According to RPBE + Boltzmann transport, Nb3B4 (Immm) (remark: the same calculation in r2SCAN missed its lab check) has an EMFP at 295 K, ∥ a (ρλ product / phonon-limited resistivity) of 10.6 nm, an electron mean free path λ along b at 295 K, from the ρλ product and the phonon-limited resistivity of 10.0 nm, a phonon-limited electron mean free path at 295 K along the c axis, calculated as ρλ divided by the phonon-limited resistivity of 10.6 nm, a current-weighted electron mean free path along the a axis at 295 K of 11.3 nm, a b-axis electron mean free path at 295 K (current-weighted average) of 10.9 nm and an electron mean free path along [001], weighted by contribution to the current, at 295 K of 11.2 nm.